crystal  symmetry  functional  result
SnPt5Sc6  P2/m, no. 10  DFT (r2SCAN)  density of states at the Fermi energy 0.51 per eV per atom
Mo6LaSe8  R-3, no. 148  DFT (r2SCAN)  mean Bader effective charge Q_B of La 1.89 e; mean Bader effective charge Q_B of Mo 0.82 e; mean Bader effective charge Q_B of Se -0.85 e
C20H12Cl4N2O2  P-1, no. 2  r²SCAN+rVV10  size of the N NMR quadrupolar coupling C_Q 3.44 MHz; highest NQR transition frequency for N 2.81 MHz
KFrS  P4/nmm, no. 129  r²SCAN+rVV10  electron effective mass for density of states calculations 0.27 m0; effective density of states in the conduction band at 300 K 3.6e+18 cm⁻³; energy distance from the lowest conduction band to the next 0.49 eV; m_h* 2.3 m0; hole density-of-states effective mass 4.2 m0; N_V (300 K) 2.2e+20 cm⁻³
RuCu2YCeSr2O10  I4mm, no. 107  r²SCAN+U  calculated band gap 0.19 eV
In3AgSe5  P1, no. 1  r²SCAN+rVV10 shifted to the HSE06 gap  RI (long-wavelength limit) 2.70; ε_∞ 7.30; n(589 nm) 2.98; long-wavelength birefringence 0.041; birefringence (λ = 589 nm) 0.073; absorption threshold for vertical transitions at α = 1 μm⁻¹ 1.45 eV
C10H13N2O7Re  P-1, no. 2  r²SCAN+rVV10 shifted to the HSE06 gap  RI (long-wavelength limit) 1.78; ε_∞ 3.18; n(589 nm) 1.82; long-wavelength birefringence 0.073; birefringence (λ = 589 nm) 0.084; ν_d 27
Sn3Li4Se8  R-3m, no. 166  DFT (r2SCAN)  calculated band gap 0.64 eV
PtPdNb  Cmcm, no. 63  DFT (r2SCAN)  EFG V_zz (Nb) 2.99 ×10²¹ V/m²; asymmetry parameter of the electric field gradient at Nb 0.61; size of the Nb NMR quadrupolar coupling C_Q 23.2 MHz; highest NQR transition frequency for Nb 3.74 MHz; EFG V_zz (Pd) -4.56 ×10²¹ V/m²; asymmetry parameter of the electric field gradient at Pd 0.93
SnTi2Hf  P4/mmm, no. 123  DFT (r2SCAN)  density of states at the Fermi energy 0.96 per eV per atom
GaCo2ScY  Imm2, no. 44  DFT (r2SCAN)  E_form -0.33 eV per atom
PbAu2P2  Cmcm, no. 63  DFT (r2SCAN)  total DOS at the Fermi energy calculated with SOC 0.32 per eV per atom
BaTeF  C2/m  r²SCAN+rVV10  per-atom electron population of the occupied F(2p) states 5.7; F 2p-band center vs. VBM (occupied states) -4.80 eV
Ni8CoFe2  C2/m, no. 12  DFT (r2SCAN)  elastic constant C46 5.7 GPa
PdYCa  I4mm, no. 107  DFT (r2SCAN)  E_form -0.51 eV per atom
NiCoY2Si4  Amm2, no. 38  DFT (r2SCAN)  density of states at the Fermi energy 0.39 per eV per atom